Computed values

Formula & Space group & Functional & Result \\
\hline
monoclinic La$_4$Cu$_2$Au$_5$ & #10 & r²SCAN & DOS(E$_F$) 0.71 per eV per atom \\
monoclinic K$_2$Fe$_2$Cl$_7$ & #12 & r2SCAN+U+rVV10 & largest sphere-integrated spin magnetic moment 3.72 μ_B \\
hexagonal FeBO$_3$ (iron borate) & #194 & r2SCAN+U & magnetization M 0.00 Bohr magnetons per atom \\
orthorhombic Ca$_2$NiIrSn$_4$ & #38 & r²SCAN & interband contribution to ε$_2$ at 0.5 eV 45; interband contribution to ε$_2$ at 0.75 eV 29; interband contribution to ε$_2$ at 1 eV 22; interband contribution to ε$_2$ at 1.25 eV 24; interband contribution to ε$_2$ at 1.5 eV 19; interband contribution to ε$_2$ at 2 eV 15 \\
orthorhombic Mo$_2$IrPt & #25 & r²SCAN & product of resistivity and electron mean free path along the least favourable axis 14.0 ×10⁻¹⁶ Ω m² \\
cubic Cu$_4$AgBi & #216 & r²SCAN & Bi 6p PDOS per atom integrated over occupied states 3.7; occupied Bi 6p band centre relative to E$_F$ -3.96 eV \\
monoclinic Ag$_3$TiF$_9$ & #9 & r²SCAN & cell volume per atom 15.3 Å3/atom \\
trigonal KScSnBr$_6$ & #163 & r2SCAN+rVV10 & energy offset between the first and second valence bands 0.00 eV \\
tetragonal Ba$_4$Fe$_2$S$_4$I$_5$ & #87 & r2SCAN+rVV10 & magnetization M 0.00 Bohr magnetons per atom \\
ZrBeCd & Cmcm & r²SCAN & optical absorption per unit volume of a small spherical particle in water between 400 and 700 nm 12 μm²/μm³; optical absorption per unit volume of a small spherical particle in water between 700 and 1350 nm 3.5 μm²/μm³ \\
monoclinic La$_{12}$Co$_5$Pd & #12 & r2SCAN+rVV10 & average net Bader charge per La atom 0.77 e; average net Bader charge per Co atom -1.53 e; average net Bader charge per Pd atom -1.56 e \\
rhombohedral La$_3$Y$_5$S$_8$ & #166 & r²SCAN & product of resistivity and electron mean free path along the least favourable axis 13.3 ×10⁻¹⁶ Ω m² \\
hexagonal Hf$_3$Ni$_4$Si$_2$ & #189 & r²SCAN & NN Ni–Si separation 2.41 Å; d$_{NN}$(Ni–Ni) 2.44 Å; NN Hf–Ni separation 2.47 Å \\
trigonal AgCu$_2$Se$_2$ & #164 & r2SCAN+rVV10 & intraband plasma frequency 3.33 eV; rms electron group velocity at E$_F$ 4.17 ×10⁵ m/s; ρ$_{0λ}$ product 21.0 ×10⁻¹⁶ Ω m²; minimum plasma frequency 1.01 eV; maximum Drude plasma frequency 4.02 eV; electrical resistivity times electron mean free path (ρ·λ) for transport along the best axis 14.8 ×10⁻¹⁶ Ω m² \\
rhombohedral SrMgAgAu & #160 & r²SCAN & L* (CIELAB colour) 86; CIELAB red-green coordinate a* -2; yellowness (b*) 5; C* value in CIELAB color space 5 \\
monoclinic Cr$_2$Rh$_8$Pt & #12 & r²SCAN & intraband plasma frequency 3.69 eV; rms electron group velocity at E$_F$ 2.68 ×10⁵ m/s; ρ$_{0λ}$ product 10.6 ×10⁻¹⁶ Ω m²; minimum plasma frequency 3.42 eV; maximum Drude plasma frequency 4.02 eV; electrical resistivity times electron mean free path (ρ·λ) for transport along the best axis 8.87 ×10⁻¹⁶ Ω m² \\